Calculated properties

Y-doped wurtzite Ga0.75Sc0.25N with Y on 16.7% of cation sites, σ = 0, Ga28Sc12Y8N48 SQS (one configuration), homogeneous P reversal, wurtzite → h-BN-like → inverted wurtzite / HSE06 on r2SCAN+rVV10 geometries (remark: not checked against measurements) / switching barrier: 170.5 meV per formula unit
(Zn, Zr)-codoped w-AlN with Zn on 4.17% and Zr on 4.17% of cation sites, σ = 0, Al44Zn2Zr2N48 SQS (one configuration), homogeneous P reversal, wurtzite → h-BN-like → inverted wurtzite / DFT (r2SCAN) (remark: not checked against measurements) / switching barrier: 217.8 meV per formula unit / energy of the reversed state relative to the start, with the dopants left in place: 2.8 meV per formula unit / spontaneous polarization (half the charge switched along c): 130.9 μC/cm²
Pca2_1 HfO2:(Al,Sc) with 6.25% Al and 6.25% Sc on the cation sublattice and 3.12% charge-compensating V_O on the O sublattice, 0 GPa, one Hf28Al2Sc2O62 quasirandom supercell, spatially uniform +P to −P switching, cross-plane oxygen motion through Pbcm / DFT-PBEsol (remark: not checked against measurements) / switching barrier: 173.3 meV per formula unit / energy of the reversed state relative to the start, with the dopants left in place: 29.7 meV per formula unit / spontaneous polarization (half the charge switched along c): 76.4 μC/cm²
wurtzite AlN with Zn on 8.33% of the cation sites and O on 8.33% of the anion sites, σ = 0, Al44Zn4N44O4 SQS (one configuration), homogeneous P reversal, wurtzite → h-BN-like → inverted wurtzite / DFT-PBEsol (remark: not checked against measurements) / switching barrier: 195.8 meV per formula unit / energy of the reversed state relative to the start, with the dopants left in place: 7.2 meV per formula unit
polar orthorhombic (Pca21) HfO2 with Sn on 6.25% of the cation sites and uncompensated vacancies on 3.12% of the O sites, stress-free, one quasi-random Hf30Sn2O62 cell, uniform polarization reversal with oxygen crossing the cation planes, through Pbcm / r2SCAN+rVV10 (remark: not checked against measurements) / switching barrier: 143.8 meV per formula unit / energy of the reversed state relative to the start, with the dopants left in place: -0.1 meV per formula unit / spontaneous polarization (half the charge switched along c): 66.8 μC/cm²
polar orthorhombic (Pca21) ZrO2 with Ce on 6.25% of the cation sites, (111)-oriented film at 0% epitaxial strain, biaxial, one Zr30Ce2O64 special quasirandom structure, uniform switching in which polar layers become spacers and vice versa / DFT-PBEsol (remark: not checked against measurements) / switching barrier: 30.6 meV per formula unit / energy of the reversed state relative to the start, with the dopants left in place: 0.0 meV per formula unit / spontaneous polarization (half the charge switched along c): 51.3 μC/cm²
polar orthorhombic (Pca21) Hf0.5Zr0.5O2 with Ce on 6.25% of the cation sites, film orientation (111), biaxial strain 0%, one Hf15Zr15Ce2O64 SQS, switching path: uniform, via Pbcm, oxygen through the cation planes / DFT (LDA) (remark: not checked against measurements) / switching barrier: 151.9 meV per formula unit / energy of the reversed state relative to the start, with the dopants left in place: 0.0 meV per formula unit / spontaneous polarization (half the charge switched along c): 68.5 μC/cm²
Sr-doped wurtzite ZnO with Sr on 4.17% of cation sites, fully relaxed, one Zn46Sr2O48 SQS, lowest unconstrained polarization switching pathway found for 48 f.u. / DFT (LDA) (remark: not checked against measurements) / switching barrier: 59.3 meV per formula unit
polar orthorhombic (Pca21) ZrO2 with La on 6.25% of the cation sites, compensating vacancies on 1.56% of the O sites and uncompensated vacancies on 1.56% of the O sites, stress-free, one quasi-random Zr30La2O62 cell, uniform polarization reversal with oxygen crossing the cation planes, through Pbcm / DFT (LDA) (remark: not checked against measurements; an electronic state is unsure; a structure wasn't relaxed in its final electronic state; sensitive to the k-mesh or electronic state) / switching barrier: 115.1 meV per formula unit / energy of the reversed state relative to the start, with the dopants left in place: -0.1 meV per formula unit
wurtzite Al0.67Sc0.33N with La on 4.17% of the cation sites, stress-free, one quasi-random Al30Sc16La2N48 cell, uniform polarization reversal through the layered hexagonal structure / HSE06 on r2SCAN+rVV10 geometries (remark: not checked against measurements) / switching barrier: 126.9 meV per formula unit
(Ca, Zr)-codoped w-GaN with Ca on 25% and Zr on 25% of cation sites, fully relaxed, one Ga24Ca12Zr12N48 SQS, lowest unconstrained polarization switching pathway found for 48 f.u. / r2SCAN+rVV10 (remark: not checked against measurements) / switching barrier: 40.1 meV per formula unit
wurtzite AlN with La on 25% of the cation sites, stress-free, one quasi-random Al36La12N48 cell, lowest unconstrained path found for polarization reversal in 48 formula units / HSE06 on r2SCAN+rVV10 geometries (remark: not checked against measurements) / switching barrier: 46.6 meV per formula unit
Gd-doped wurtzite Al0.67Sc0.33N with Gd on 8.33% of cation sites, fully relaxed, one Al28Sc16Gd4N48 SQS, lowest unconstrained polarization switching pathway found for 48 f.u. / DFT (LDA) (remark: not checked against measurements) / switching barrier: 57.1 meV per formula unit
polar orthorhombic (Pca21) ZrO2 with Sr on 3.12% of the cation sites and compensating vacancies on 1.56% of the O sites, (111) film at +2% biaxial strain, one quasi-random Zr31SrO63 cell, lowest unconstrained path found for polarization reversal in 32 formula units / r2SCAN+rVV10 (remark: not checked against measurements) / switching barrier: 25.6 meV per formula unit
wurtzite AlN with Ca on 25% of the cation sites and Zr on 25% of the cation sites, stress-free, one quasi-random Al24Ca12Zr12N48 cell, uniform polarization reversal through the layered hexagonal structure / HSE06 on r2SCAN+rVV10 geometries (remark: not checked against measurements) / switching barrier: 108.4 meV per formula unit
Mg-substituted polar orthorhombic HfO2 with Mg on 3.12% of cation sites and 1.56% of the O sites vacant to compensate it, 0 GPa, one Hf31MgO63 quasirandom supercell, spatially uniform +P to −P switching, cross-plane oxygen motion through Pbcm / HSE06 on r2SCAN+rVV10 geometries (remark: not checked against measurements) / switching barrier: 187.5 meV per formula unit